compound & space group & system & theory & remark & result & lab value \\
\hline
IrK$_2$F$_6$ & P$\bar{3}$m1, trigonal & strontium-for-potassium substitution, 1/6 substitution & r2SCAN meta-GGA & - & unit-cell parameter a 5.760 Å; unit cell dimension c 4.453 Å; ⟨d⟩ from the doped site to its 12 NNs 2.751 Å; change in cell volume per atom -3.106 % & - \\
LTO NiLa$_2$O$_4$ & - & scandium-for-lanthanum substitution, dopant: Sc, 25% & r2SCAN meta-GGA & - & unit-cell parameter a 5.574 Å; b lattice parameter 12.34 Å; unit cell dimension c 5.426 Å; change in cell volume per atom -2.335 % & - \\
PtLaI & P$\bar{3}$m1, trigonal & isolated sheet, thickness of 2 layers & vdW-DF-cx & - & energy of cleavage 0.27 J/m² & - \\
wolframite-type TaScO$_4$ & P2/c, monoclinic & copper-for-scandium substitution, 1/4 substitution & r2SCAN meta-GGA & - & energy of substitution 9.28 eV & - \\
ZrNH & P4/nmm, tetragonal & - & MS0 & - & strong optical absorption onset E$_{onset}$ at 10 μm⁻¹ 2.714 eV; reflectance at 589 nm 26.82 %; refractive index at 589 nm 3.148; optical extinction coefficient at a wavelength of 589 nm 0.028; refractive index at 193 nm 2.271; optical extinction coefficient at a wavelength of 193 nm 1.846 & - \\
RuPdO4 & - & (010) film, about 10 Å thick ({110} on the underlying tetragonal axes) & rMS-RPBEl & - & E$_{vac}$ − E$_F$ 6.17 eV & - \\
Ga$_4$Co$_3$Mn & P4/mmm, tetragonal & nickel-for-cobalt substitution (8-fold site), 1/12 substitution & r2SCAN meta-GGA & doubtful & DOS within ~0.4 eV of E$_F$ 0.402 states/eV per atom; spin polarization around the Fermi energy -7.58 %; cell spin magnetic moment 8.75 μB; largest local magnetic moment (spin contribution) 3.296 μB & - \\
InAlPt$_3$Pd$_3$ & C2/m, monoclinic & - & DFT (PBEsol) & - & cell volume per atom 15.1 Å3/atom & - \\
(100) TiSi surface & Cmmm, orthorhombic & 9.0 Å thick layer & HSE06 hybrid DFT & - & computed band gap E$_g$ 0.00 eV & bulk TiSi (Pnma): band gap 0 eV (metallic, no gap) \\
(100) CuPd$_2$Fe surface & I4/mmm, tetragonal & 7.8 Å thick layer & HISS & - & computed band gap E$_g$ 0.00 eV & - \\
(100) Pb$_3$S$_2$Se surface & Immm, orthorhombic & 8.4 Å thick layer & HSEsol+SOC & - & conduction band minimum below the vacuum level 3.72 eV & - \\
SrPt2In3 & Cmcm & (110) surface, 13.5 Å film & HSE06 hybrid DFT & - & DOS within ~0.2 eV of E$_F$ 0.413 states/eV per atom & - \\
(001) perovskite VGdO$_3$ surface & - & 7.9 Å thick layer & DFT (PBEsol) & not the ground state & surface energy γ 1.44 J/m² & - \\
(110) Zn$_3$Au$_2$Nb surface & P4/mmm, tetragonal & 8.1 Å thick layer & PET-OMat-S (machine-learned potential) & - & surface energy γ 1.12 J/m² & - \\
luzonite Cu$_3$AsS$_4$ & - & gold-for-copper substitution (site 1 of 2), 1/12 substitution & MACE-MPA-0 (machine-learned potential) & - & energy of substitution 0.97 eV & - \\
TiVO3 & R3c & neutral O vacancy, 40-atom cell & optB88-vdW & - & cell spin magnetic moment 0.000 μB; largest local magnetic moment (spin contribution) 2.187 μB & - \\
ZnCoRhTi & F$\bar{4}$3m, cubic & neutral vacancy on the titanium sublattice, 32-atom cell, chemical potentials of the pure elements & PET-OMat-S (machine-learned potential) & - & formation energy 3.56 eV & - \\
Ga$_5$RuSc & P4/mmm, tetragonal & neutral oxygen interstitial defect, 28 atoms/cell & mBEEF & - & DOS within ~0.4 eV of E$_F$ 0.347 states/eV per atom & - \\
Cu$_5$AuPt$_2$ & I4/mmm, tetragonal & palladium-for-copper substitution (next to 8 Cu and 4 Pt), 1/20 substitution & r2SCAN+rVV10 & - & energy of substitution -0.13 eV & - \\
CaIrO3 & P6322 & - & optB88-vdW & - & DOS within ~0.4 eV of E$_F$ 0.470 states/eV per atom & - \\
In2Ga5AlP8 & P3m1 & - & r2SCAN+D3(BJ)-ATM & - & computed largest energy gap near the Fermi level 1.124 eV; computed HOMO-LUMO energy gap ΔE$_{HL}$ 1.124 eV & - \\
(10$\bar{1}$0) Ni$_3$CoFe$_2$ surface & P$\bar{3}$m1, trigonal & 4.3 Å thick layer & PBEsol+DMFT & - & max. long-lived d moment (PM state) 2.601 μB; highest instantaneous on-site magnetic moment of the d electrons 2.782 μB & - \\
Mg3Y3Cu2Ga & P31m & neutral Ga-on-Mg antisite, 27-atom cell, from the pure elements & r2SCAN meta-GGA & - & formation energy -0.80 eV & - \\
RuSr$_2$NaO$_6$ & P2$_1$/c, monoclinic & - & r2SCAN meta-GGA & - & unit-cell parameter a 5.654 Å; b lattice parameter 5.833 Å; unit cell dimension c 9.823 Å & - \\
MoWSeTe$_3$ & Pmn2$_1$, orthorhombic & isolated sheet, thickness of 2 layers & HSE06 hybrid DFT & doubtful & conduction band minimum below the vacuum level 4.11 eV & - \\
RuLaAsO & P4/nmm, tetragonal & - & DFT (PBEsol) & - & DOS within ~0.2 eV of E$_F$ 0.270 states/eV per atom & - \\
Pt$_3$Si & C2/m, monoclinic & - & r2SCAN meta-GGA & - & cell volume per atom 14.9 Å3/atom & - \\
(100) ZnHg$_3$Se$_4$ surface & I$\bar{4}$2m, tetragonal & 15.0 Å thick layer & PET-MAD-S 1.6 (machine-learned potential) & - & surface energy γ 0.41 J/m² & - \\
(11$\bar{2}$0) GaAlN$_2$ surface & P3m1, trigonal & 7.9 Å thick layer & rSCAN & - & conduction band minimum below the vacuum level 3.42 eV & - \\
(110) In$_2$CoSc$_3$ surface & P4/mmm, tetragonal & 6.7 Å thick layer & DFT (PBEsol) & - & E$_{vac}$ − E$_F$ 3.94 eV & - \\
CdCu$_2$SiS$_3$Se & Cm, monoclinic & - & r2SCAN+D3(BJ)-ATM & - & cell volume per atom 19.6 Å3/atom & - \\
AlPd$_2$Y & P6$_3$/mmc, hexagonal & neutral yttrium antisite on the palladium site, 32-atom cell, chemical potentials of the pure elements & HSE06 hybrid DFT & doubtful: it includes the strain energy of another functional's geometry & formation energy 3.04 eV & - \\